Crystal, Symmetry, Method, Remark, Enthalpy of formation [eV per atom]
CoAlO3, R-3, PBEsol, -, -2.0
WMnFeAl, F-43m, HSE06, -, 0.3
BaSn2N2, R-3m, LDA, -, -0.5
IrIn2, Fm-3m, LDA, -, -0.2
CoAl7, P2/m, HSE06, -, 0.0
Ti4CuGaN2, P-6m2, r2SCAN+D3(BJ)-ATM+SOC, -, -1.2
MoRh3Zn2, P4/mmm, OFR2, doubtful: it includes the strain energy of another functional's geometry, -0.3
Ba2IrZnO6, Fm-3m, MS-B86bl, not the ground state, -1.6
Na2HgBr3Cl, Cm, HSE06, -, -1.3
LiBaAs, P-6m2, r2SCAN, doubtful: it includes the strain energy of another functional's geometry, -1.1
BeAgAuSiS4, I-4, PBEsol, -, -0.5
BaSr3Zn2As2Sb2, Pm, MACE-MPA-0 (machine-learned potential), -, -0.9
PdNiSn4, P4/mmm, mBEEF, -, -0.4
SnGe5Si2, R3m, PET-MAD-S 1.6 (machine-learned potential), -, 0.1
NiAlSn, F-43m, r2SCAN+rVV10, -, -0.4
In2Ga4N4SbAs, C2, PBEsol, -, -0.1
Na6Ga2As3P, Cm, PET-OMat-S (machine-learned potential), -, -0.4
LiAuTe, P63mc, HSE06, -, -0.6
TaNbTi, Imma, MACE-MPA-0 (machine-learned potential), -, 0.2
TiW2C2, Immm, r2SCAN+rVV10, -, -0.4
Au2MnGeSe4, I-42m, PBEsol, -, -0.1
MgScNi4, F-43m, HSE06, -, -0.3
Sc3SiO, P4/mbm, r2SCAN, -, -1.7
Cs2Al2P2S, C2/m, r2SCAN, -, -1.0